Fe3Cu4In (space group Pmmm) / r²SCAN (remark: doubtful: it includes the strain energy of another functional's geometry) / formation energy: 0.16 eV per atom
Cd2SeTe (space group P3m1) / RPBE / formation energy: -0.55 eV per atom